Calculated properties

* ZnLiKTe2 (C2/m, No. 12): DFT-PBEsol calculated band gap 1.43 eV
* Zn4Sc5Mg (P4/mmm, No. 123), (101) face, 9.7 Å slab: DFT-HSE06 calculated band gap 0.00 eV
* ZnAgPtSc, thin film exposing the (110) face, thickness ~9 Å, Au replacing the outermost Ag atoms: DFT-HSE06 calculated band gap 0.00 eV
* CaIn2Bi2 (P63/mmc): DFT-HSE06 calculated band gap 0.00 eV